Simulation summary

Task: estimate the RPBE//rev-vdW-DF2 result for CH3CH2CH2 adsorbed on Al/Sc-terminated Al3Sc(111) (remark: the same calculation in rev-vdW-DF2 missed its lab check).
Answer: formation energy relative to CH₄(g) and H₂(g) 2.45 eV

Task: estimate the DD-PBE0 result for nitrogen substituting for oxygen in amorphous indium gallium oxide with In:Ga = 1:2 (at an O site originally bonded to Ga at 1.82 Å, In at 2.10 Å, In at 2.21 Å, Fermi level at the conduction band minimum, against ½N2 and ½O2) (remark: a learned potential made the glass; not checked against measurements, and a related check on crystals missed; a single hole may be bound too weakly; one site in one model).
Answer: energy of formation for charge state 0 4.55 eV

Task: estimate the rev-vdW-DF2 result for CCHCCHCHCC on Ru(101̄1) (remark: this method missed its lab check).
Answer: formation energy relative to CH₄(g) and H₂(g) 6.08 eV

Task: estimate the RPBE//rev-vdW-DF2 result for the Ti(CH₃)/TiSi₂(021) adsorption system (C49 phase, Si outermost layer, axes ordered a < c < b) (remark: the same calculation in rev-vdW-DF2 missed its lab check).
Answer: formation energy referenced to solid Ti and gas-phase CH₄ and H₂ -0.03 eV

Q: What does rev-vdW-DF2 give for RhH adsorbed on the Al/Rh termination of RhAl(110) (remark: this method missed its lab check)?
A: The E_form (ref. Rh(s), H₂(g)) is 0.53 eV.

Q: What does HISS give for Cl_i in a-InGaZnO₄ (at a site where it rests at charge -1 as a chloride ion, with Cl bonded to Ga at 2.59 Å, Zn at 2.60 Å, In at 2.65 Å, In at 2.86 Å, Fermi level at the conduction band minimum, against ½Cl2) (remark: a learned potential made the glass; not checked against measurements; one site in one model)?
A: The energy of formation for charge state -1 is 0.01 eV.

Q: What does HSE06 give for interstitial N₂ in an amorphous In–Ga–Zn oxide with atomic ratio In:Ga:Zn = 4:2:3 (at a site beside a void where it rests at charge 0 as an N2 molecule, with N bonded to no metal, and N bonded to no metal, Fermi level at the conduction band minimum, against N2 gas) (remark: a learned potential made the glass; not checked against measurements; without dispersion; one site in one model)?
A: The energy of formation for charge state 0 is 1.83 eV.

Q: What does rev-vdW-DF2 give for CCHCHC on Co(0001) (remark: this method missed its lab check)?
A: The formation energy relative to CH₄(g) and H₂(g) is 4.59 eV.

Q: What does DD-PBE0 give for a hole-induced peroxide defect (self-trapped holes, net charge +2) in amorphous In-Ga-Zn oxide of atomic ratio In:Ga:Zn = 1:2:1 (on atoms within a few Å of an O site at the top of the valence band, originally bonded to Zn at 1.89 Å, Zn at 1.92 Å, Zn at 1.94 Å, Fermi level at the conduction band minimum, against the perfect film) (remark: a learned potential made the glass; not checked against measurements, and a related check on crystals missed; one site in one model; includes a lasting rearrangement of the glass)?
A: The energy of formation for charge state +2 is 5.02 eV.

Q: What does HSE06 give for interstitial F in amorphous In-Zn oxide (In:Zn = 2:1) (at a site where it rests at charge -1 as a fluoride ion, with F bonded to Zn at 1.98 Å, Zn at 1.98 Å, In at 2.46 Å, Fermi level at the conduction band minimum, against ½F2) (remark: a learned potential made the glass; not checked against measurements; one site in one model)?
A: The energy of formation for charge state -1 is -2.64 eV.

Q: What does rev-vdW-DF2 give for adsorbed Rh(CO)₄ on Rh(111) with preadsorbed CO at 4.0 per nm² (1.01 nm² cell) (remark: this method missed its lab check on clean surfaces; a ligand is bound by another atom than usual)?
A: The reaction energy to form it from solid rhodium and gaseous CH₄, H₂O and H₂ is 4.78 eV and the adsorption energy penalty vs. the clean surface (positive = weaker binding) is 0.15 eV.

Task: estimate the DD-PBE0 result for Cl on O's site in amorphous In-Ga-Zn oxide (In:Ga:Zn = 2:2:1) (at an O site originally bonded to Ga at 1.82 Å, Ga at 1.86 Å, Zn at 1.95 Å, Fermi level at the conduction band minimum, against ½Cl2 and ½O2) (remark: a learned potential made the glass; not checked against measurements; one site in one model).
Answer: energy of formation for charge state +1 2.44 eV

Q: What does optB88-vdW//rev-vdW-DF2 give for adsorbed SiH₃ on Mo(110) with preadsorbed N(CH₃)₂ at 2.7 per nm² (1.12 nm² cell) (remark: the same calculation in rev-vdW-DF2 missed its lab check on clean surfaces)?
A: The formation energy relative to SiH₄(g) and H₂(g) is -2.05 eV and the adsorption energy penalty vs. the clean surface (positive = weaker binding) is -0.09 eV.

Q: What does r2SCAN give for one H sitting in an O vacancy of amorphous In-Ga oxide having In:Ga = 1:1 (mean over sites, Fermi level at the conduction band minimum, against ½O2 and ½H2) (remark: a learned potential made the glass; not checked against measurements)?
A: The energy of formation for charge state +1 is 3.22 eV.

Q: What does rev-vdW-DF2 give for cyclo[CCHCHCHCH] adsorbed on Ni/Si-terminated NiSi(111) (remark: this method missed its lab check)?
A: The formation energy relative to CH₄(g) and H₂(g) is 5.24 eV.

Q: What does RPBE//rev-vdW-DF2 give for RuH(PF3)2 adsorbed on Al-terminated RuAl(100) (remark: the same calculation in rev-vdW-DF2 missed its lab check)?
A: The reaction energy to form it from solid ruthenium and gaseous HF, PH₃ and H₂ is -4.51 eV.

Task: estimate the r2SCAN result for interstitial F in a non-crystalline In-Ga-Zn mixed oxide (In:Ga:Zn = 2:1:2 by moles of metal) (at a site where it rests at charge -1 as a fluoride ion, with F bonded to Zn at 2.03 Å, In at 2.26 Å, Zn at 2.48 Å, Fermi level at the conduction band minimum, against ½F2) (remark: a learned potential made the glass; not checked against measurements; one site in one model).
Answer: energy of formation for charge state -1 -2.85 eV

Q: What does HISS give for Cl_O in amorphous In-Ga-Zn-O (In:Ga:Zn = 2:3:1) (at an O site originally bonded to Ga at 1.84 Å, Ga at 1.85 Å, In at 2.16 Å, Fermi level at the conduction band minimum, against ½Cl2 and ½O2) (remark: a learned potential made the glass; not checked against measurements; one site in one model)?
A: The energy of formation for charge state +1 is 2.78 eV.

Task: estimate the r2SCAN result for chlorine substituting for oxygen in amorphous indium gallium oxide with In:Ga = 2:1 (at an O site originally bonded to Ga at 1.86 Å, Ga at 1.94 Å, In at 2.26 Å, Fermi level at the conduction band minimum, against ½Cl2 and ½O2) (remark: a learned potential made the glass; not checked against measurements; one site in one model).
Answer: energy of formation for charge state +1 1.35 eV

Q: What does r²SCAN+rVV10//rev-vdW-DF2 give for Al(CH3CH(CH2)CH3)Cp adsorbed on Al-terminated θ-CuAl2(001) (remark: the same calculation in rev-vdW-DF2 missed its lab check; a bond is so stretched that an adsorbate may be little more than its pieces)?
A: The formation energy referenced to solid Al and gas-phase CH₄ and H₂ is 8.44 eV.

Q: What does r²SCAN+rVV10//rev-vdW-DF2 give for Mo(cyclo[CCHCHCHCH])Cp adsorbed on Mo/N-terminated β-Mo2N(001) (remark: the same calculation in rev-vdW-DF2 missed its lab check)?
A: The formation energy referenced to solid Mo and gas-phase CH₄ and H₂ is 9.96 eV.

Q: What does RPBE//rev-vdW-DF2 give for Ti(HCl)(NH2)CpCl adsorbed on N/Ti-terminated TiN(100) (remark: the same calculation in rev-vdW-DF2 missed its lab check; close to its periodic image, so may depend on the cell's size; some starts fell apart, so it may be short-lived)?
A: The reaction energy of formation from solid titanium and the gases CH₄, HCl, NH₃ and H₂ is 4.76 eV.

Task: estimate the rev-vdW-DF2 result for Ta(NH₂)F₂/ε-TaN(101̄1) (N-terminated surface) (remark: this method missed its lab check).
Answer: reaction energy to form it from solid tantalum and gaseous HF, NH₃ and H₂ -5.35 eV

Q: What does RPBE//rev-vdW-DF2 give for Al(iPr-amd)(CH3) adsorbed on Al/Co-terminated CoAl(110) (iPr-amd: N,N'-diisopropylacetamidinate) (remark: the same calculation in rev-vdW-DF2 missed its lab check; some starts fell apart, so it may be short-lived)?
A: The reaction energy to form it from solid aluminum and gaseous CH₄, NH₃ and H₂ is 7.90 eV.

Q: What does r2SCAN give for missing O atom near the interface of amorphous Al₂O₃ with amorphous InGaZnO₄ (5.1 Å into the amorphous InGaZnO4 from interface 2, at a site bonded to 2 In + 2 Zn, Fermi level at the VBM of amorphous InGaZnO4, against O2 molecules) (remark: one site in one model; not converged with the cell's size; not checked against measurements)?
A: The formation energy for a defect charge of +1 is 2.21 eV and the formation energy for a defect charge of 0 is 3.35 eV.

Q: What does HSE06 give for missing O atom near the interface of amorphous Al₂O₃ with amorphous SiO₂ (2.6 Å into the amorphous Al2O3 from interface 1, at a site bonded to 3 Al, Fermi level at the VBM of amorphous Al2O3, against O2 molecules) (remark: one site in one model; not converged with the cell's size; not checked against measurements)?
A: The formation energy for a defect charge of -2 is 16.71 eV.

Task: estimate the HISS result for interstitial F in amorphous In-Zn-O with an In/Zn atomic ratio of 1/1 (at a site where it rests at charge -1 as a fluoride ion, with F bonded to Zn at 2.10 Å, Zn at 2.11 Å, In at 2.29 Å, Fermi level at the conduction band minimum, against ½F2) (remark: a learned potential made the glass; not checked against measurements; one site in one model).
Answer: energy of formation for charge state -1 -2.91 eV

Q: What does optB88-vdW//rev-vdW-DF2 give for SiHOC(CH3)(CHC(CH3)(O)) adsorbed on Sc/Si-terminated ScSi(010) (axes c < a < b) (remark: the same calculation in rev-vdW-DF2 missed its lab check; the program warned about an electronic state)?
A: The reaction energy of formation from gaseous CH₄, H₂O, SiH₄ and H₂ is 1.72 eV.

Task: estimate the r²SCAN+rVV10//rev-vdW-DF2 result for SiFCH3 adsorbed on Si-terminated MnP-type RhSi(011) (axes b < a < c) (remark: the same calculation in rev-vdW-DF2 missed its lab check).
Answer: reaction energy of formation from gaseous CH₄, SiH₄, HF and H₂ -2.27 eV

Task: estimate the optB88-vdW//rev-vdW-DF2 result for CH₂C(O)CHCCH adsorbed on the Al/Ir termination of IrAl(110) (remark: the same calculation in rev-vdW-DF2 missed its lab check).
Answer: ΔE_form with CH₄, H₂O and H₂ gases as the energy reference 5.11 eV

Q: What does optB88-vdW//rev-vdW-DF2 give for the C(CCH)CCCHCH ring adsorbed on Ir(211) (remark: the same calculation in rev-vdW-DF2 missed its lab check)?
A: The formation energy relative to CH₄(g) and H₂(g) is 7.71 eV.

Task: estimate the HSE06 result for F_O in amorphous In-Ga-Zn-O (In:Ga:Zn = 1:1:2) (at an O site originally bonded to Ga at 1.86 Å, Ga at 1.88 Å, Zn at 1.99 Å, Fermi level at the conduction band minimum, against ½F2 and ½O2) (remark: a learned potential made the glass; not checked against measurements; one site in one model; the ion has left its site, so it's more like an interstitial near a neutral vacancy; includes a lasting rearrangement of the glass).
Answer: energy of formation for charge state -1 0.47 eV